Within DFT-PBE, the (010) surface of SrGa2Al2 in C2/m (6.6 Å film) (remark: doubtful: it includes the strain energy of another functional's geometry) is found to have a surface energy of 0.74 J/m².

The (100) surface of TiMoC in I-4m2 (6.4 Å film) was studied in PET-OMAD-S (machine-learned potential), where its surface energy equals 2.24 J/m².

Within DFT (r2SCAN), the NbLiO3 (001) surface in No. 15 (9.8 Å film) is found to have a surface energy of 2.31 J/m².

the Ruddlesden–Popper CdCs2Cl4 (100) surface (13.4 Å film) was studied in DFT-PBE, where its surface energy equals 0.14 J/m².

Within DFT-PBEsol, the (100) surface of RhCuAl4 in I422 (12.0 Å film) is found to have a surface energy of 1.74 J/m².

the Ba2N (11-20) surface in No. 166 (9.8 Å film) was studied in DFT-PBE (remark: doubtful: it includes the strain energy of another functional's geometry), where its surface energy equals 0.26 J/m².

Within DFT (LDA), the TaTiSi2 (100) surface in No. 71 (7.1 Å film) (remark: doubtful: it includes the strain energy of another functional's geometry) is found to have a surface energy of 2.42 J/m².

In experiments on HfC (phase not stated), the mean surface energy is 1.825 J/m² (1773 K, multiphase equilibrium). the rock-salt HfC (110) surface (8.2 Å film) was studied in DFT-PBE, where its surface energy equals 3.60 J/m².

the MoTiSi4 (110) surface in No. 22 (8.2 Å film) was studied in DFT-PBEsol (remark: doubtful: it includes the strain energy of another functional's geometry), where its surface energy equals 2.67 J/m².

Within PET-MAD-S 1.6 (machine-learned potential), the (11-20) surface of AgIn in P-6m2 (6.3 Å film) is found to have a surface energy of 0.56 J/m².

Within DFT-PBE, the ZrHfSi4 (100) surface in No. 51 (7.3 Å film) is found to have a surface energy of 1.50 J/m².

Within DFT-PBE, the FeNi (001) surface in No. 66 (6.2 Å film) is found to have a surface energy of 2.26 J/m².

Within DFT-PBE, the WTa4C5 (100) surface in No. 87 (3.5 Å film) is found to have a surface energy of 2.22 J/m².

Within DFT (r2SCAN), the NiTiZrSi3 (010) surface in No. 38 (3.7 Å film) (remark: doubtful: it includes the strain energy of another functional's geometry) is found to have a surface energy of 1.61 J/m².

the TaMoW2N4 (11-20) surface in No. 156 (4.3 Å film) was studied in DFT-PBE, where its surface energy equals 2.53 J/m².

the NiAgBaP2 (100) surface in No. 119 (8.2 Å film) was studied in DFT-PBEsol, where its surface energy equals 0.67 J/m².

the tetragonal scheelite VBiO4 (001) surface in No. 88 (11.6 Å film) was studied in DFT-PBE (remark: doubtful: it includes the strain energy of another functional's geometry), where its surface energy equals 0.33 J/m².

the BiAgS2 (11-20) surface in No. 166 (8.0 Å film) was studied in PET-OMat-S (machine-learned potential), where its surface energy equals 0.26 J/m².

Within DFT (r2SCAN), the (001) surface of Na2Be2O3 in P21/c (12.3 Å film) is found to have a surface energy of 0.91 J/m².

When Fe (bcc, Im-3m) is measured, the mean surface energy is 2.1 J/m². the bcc Fe (001) surface (9.8 Å film) was studied in DFT-PBEsol, where its surface energy equals 3.01 J/m².

Within DFT-PBE, the α-Ga2O3 (0001) surface in No. 167 (11.2 Å film) (remark: doubtful: it includes the strain energy of another functional's geometry) is found to have a surface energy of 1.02 J/m².

the zinc-blende CuCl (110) surface (9.4 Å film) was studied in PET-MAD-S 1.6 (machine-learned potential), where its surface energy equals 0.06 J/m².

Within r2SCAN+rVV10, the rock-salt ScS (110) surface (5.5 Å film) (remark: doubtful: it includes the strain energy of another functional's geometry) is found to have a surface energy of 1.27 J/m².

Within SCAN, the cristobalite-type GeO2 (001) surface in No. 92 (7.2 Å film) (remark: doubtful: it includes the strain energy of another functional's geometry) is found to have a surface energy of 1.71 J/m².